triclinic F2Mg3N2O2Se6Y6 (#2), (111) face
functional: r²SCAN
remark: on (111), next to N and Y
barrier to splitting gaseous H2 in r2SCAN: 0.35 eV
barrier to splitting adsorbed H2 in r2SCAN: 0.49 eV
transition-state energy for splitting H2 in r2SCAN: 0.35 eV
energy of H2's fragments side by side in r2SCAN: 0.04 eV

BaLaSiO3N (Pnma), (001) surface
functional: r²SCAN
remark: on (001), with the saddle 0.05 eV below the gas
barrier to splitting gaseous H2 in r2SCAN: 0 eV

orthorhombic barium zinc sulfide Ba2ZnS3 (#62), (013) face
functional: r²SCAN
remark: on (013), next to S and Zn
barrier to splitting gaseous H2 in r2SCAN: 1.04 eV
barrier to splitting adsorbed H2 in r2SCAN: 1.12 eV
transition-state energy for splitting H2 in r2SCAN: 1.04 eV
energy of H2's fragments side by side in r2SCAN: 0.72 eV

cubic Mg-Ru-Al compound MgRuAl2 (#225), (100) face
functional: r²SCAN
remark: on (100), nearest to Ru
barrier to splitting gaseous H2 in r2SCAN: 0.67 eV
transition-state energy for splitting H2 in r2SCAN: 0.67 eV

RuSbAs (P212121), (102) surface
functional: the study of a molecule's splitting in DFT (r2SCAN, on a path from the gas that only a learned potential relaxed)
remark: on (102)
barrier to splitting gaseous H2 in r2SCAN: 0 eV

monoclinic W-Zn compound W7Zn (#12), (001) face
functional: r²SCAN
remark: on (001), next to Zn
barrier to splitting gaseous H2 in r2SCAN: 1.19 eV
energy of H2's fragments side by side in r2SCAN: 0.17 eV
transition-state energy for splitting H2 in r2SCAN: 1.19 eV

monoclinic cobalt zinc gallium germanide Co2ZnGa4Ge (#3), (11-1) face
functional: r²SCAN
remark: on the ZnGa2 side of (11−1), nearest to Co
barrier to splitting gaseous H2 in r2SCAN: 0.12 eV

tetragonal As4GeMg2Sn (#121), (102) face
functional: r²SCAN
remark: on (102), next to As and Sn
barrier to splitting gaseous H2 in r2SCAN: 0.41 eV
barrier to splitting adsorbed H2 in r2SCAN: 0.51 eV
transition-state energy for splitting H2 in r2SCAN: 0.41 eV
energy of H2's fragments side by side in r2SCAN: -0.32 eV

VMnSn2Sb2 (F222), (010) surface
functional: r²SCAN
remark: on the Sn side of (010), nearest to V
barrier to splitting gaseous H2 in r2SCAN: 0.23 eV

rhombohedral Mn-Ir-Al compound MnIr2Al4 (#166), (0001) face
functional: r²SCAN
remark: on (0001), next to Al and Ir
barrier to splitting gaseous H2 in r2SCAN: 0.22 eV
transition-state energy for splitting H2 in r2SCAN: 0.22 eV
energy of H2's fragments side by side in r2SCAN: -0.77 eV

cubic lanthanum aluminum bromide La3AlBr3 (#221), (100) face
functional: the study of a molecule's splitting in DFT (r2SCAN, on a path from the gas that only a learned potential relaxed)
remark: on the La2AlBr side of (100)
barrier to splitting gaseous H2 in r2SCAN: 0 eV

tetragonal Ta-Cu-Hg compound Ta8Cu7Hg2 (#139), (001) face
functional: r²SCAN
remark: on (001), next to Hg
barrier to splitting gaseous H2 in r2SCAN: 1.21 eV
transition-state energy for splitting H2 in r2SCAN: 1.21 eV
energy of H2's fragments side by side in r2SCAN: 0.50 eV

orthorhombic Cu3Ga2Ge5Ni8Zn (#38), (001) face
functional: r²SCAN
remark: on the Ga side of (001), with the saddle 0.25 eV below the gas
barrier to splitting gaseous H2 in r2SCAN: 0 eV

cubic magnesium palladium telluride MgPdTe (#216), (100) face
functional: r²SCAN
remark: on (100), next to Pd
barrier to splitting gaseous H2 in r2SCAN: 0.16 eV
barrier to splitting adsorbed H2 in r2SCAN: 0.30 eV
transition-state energy for splitting H2 in r2SCAN: 0.16 eV
energy of H2's fragments side by side in r2SCAN: 0.13 eV

orthorhombic AsCo2Ge (#31), (101) face
functional: r²SCAN
remark: on the Ge side of (101), nearest to Co
barrier to splitting gaseous H2 in r2SCAN: 0.07 eV

monoclinic indium titanium oxide In2TiO2 (#12), (100) face
functional: r²SCAN
remark: on the O side of (100), next to O and Ti
barrier to splitting gaseous H2 in r2SCAN: 1.43 eV
transition-state energy for splitting H2 in r2SCAN: 1.43 eV
energy of H2's fragments side by side in r2SCAN: 1.21 eV

orthorhombic lead palladium oxide (#74), (011) face
functional: r²SCAN
remark: on the PdO side of (011), with the saddle 0.18 eV below the gas
barrier to splitting gaseous H2 in r2SCAN: 0 eV

triclinic As2GaGeRh4 (#1), (1-10) face
functional: r²SCAN
remark: on the second side of (1−10), with the saddle 0.27 eV below the gas
barrier to splitting gaseous H2 in r2SCAN: 0 eV

CdI2-type nickel dioxide, (0001) face
functional: r²SCAN
remark: on (0001), next to O
barrier to splitting gaseous H2 in r2SCAN: 1.53 eV
energy of H2's fragments side by side in r2SCAN: -0.78 eV
transition-state energy for splitting H2 in r2SCAN: 1.53 eV

NaNb2O5 (C2/m), (100) surface
functional: r²SCAN
remark: on (100), next to Na and O
barrier to splitting gaseous H2 in r2SCAN: 1.32 eV
barrier to splitting adsorbed H2 in r2SCAN: 1.38 eV
transition-state energy for splitting H2 in r2SCAN: 1.32 eV

Hf3Cd4B4 (R-3m), (0001) surface
functional: r²SCAN
remark: on (0001), next to Cd
barrier to splitting gaseous H2 in r2SCAN: 1.51 eV
transition-state energy for splitting H2 in r2SCAN: 1.51 eV
energy of H2's fragments side by side in r2SCAN: 0.74 eV

rhombohedral strontium tungsten oxide SrW6O12 (#148), (10-11) face
functional: r²SCAN
remark: on (10−11), next to O and W
barrier to splitting gaseous H2 in r2SCAN: 0.56 eV
barrier to splitting adsorbed H2 in r2SCAN: 0.78 eV
transition-state energy for splitting H2 in r2SCAN: 0.56 eV
energy of H2's fragments side by side in r2SCAN: -0.35 eV

SrMg2N2 (P63/mmc), (10-10) surface
functional: the study of a molecule's splitting in DFT (r2SCAN, on a path from the gas that only a learned potential relaxed)
remark: on (10−10)
barrier to splitting gaseous H2 in r2SCAN: 0 eV

orthorhombic ClScSi3Zr (#63), (010) face
functional: r²SCAN
remark: on (010), next to Sc and Si
barrier to splitting gaseous H2 in r2SCAN: 1.56 eV
transition-state energy for splitting H2 in r2SCAN: 1.56 eV
energy of H2's fragments side by side in r2SCAN: 1.56 eV

orthorhombic yttrium magnesium oxide YMgO (#64), (100) face
functional: r²SCAN
remark: on the Y side of (100), nearest to Y
barrier to splitting gaseous H2 in r2SCAN: 0.14 eV

tetragonal lead yttrium oxide PbY2O2 (#139), (105) face
functional: r²SCAN
remark: on (105), nearest to Pb and Y
barrier to splitting gaseous H2 in r2SCAN: 0.07 eV

LaW2O7 (I4/mmm), (001) surface
functional: r²SCAN
remark: on (001), next to O and W
barrier to splitting gaseous H2 in r2SCAN: 1.89 eV
transition-state energy for splitting H2 in r2SCAN: 1.89 eV

tetragonal AsPd8S (#81), (100) face
functional: r²SCAN
remark: on (100), with the saddle 0.25 eV below the gas
barrier to splitting gaseous H2 in r2SCAN: 0 eV

tetragonal AsGe2TeTh2 (#129), (001) face
functional: r²SCAN
remark: on (001), next to Te and Th
barrier to splitting gaseous H2 in r2SCAN: 2.11 eV
transition-state energy for splitting H2 in r2SCAN: 2.11 eV

tetragonal palladium arsenide Pd3As (#82), (110) face
functional: r²SCAN
remark: on (110), next to Pd
barrier to splitting gaseous H2 in r2SCAN: 0.02 eV
barrier to splitting adsorbed H2 in r2SCAN: 0.23 eV
transition-state energy for splitting H2 in r2SCAN: 0.02 eV
energy of H2's fragments side by side in r2SCAN: -0.39 eV

hexagonal rhodium bismuth telluride Rh2BiTe (#187), (10-10) face
functional: r²SCAN
remark: on the Bi side of (10−10), nearest to Rh
barrier to splitting gaseous H2 in r2SCAN: 0.15 eV

K3InO3 (C2/m), (11-1) surface
functional: the study of a molecule's splitting in DFT (r2SCAN, on a path from the gas that only a learned potential relaxed)
remark: on (11−1)
barrier to splitting gaseous H2 in r2SCAN: 0 eV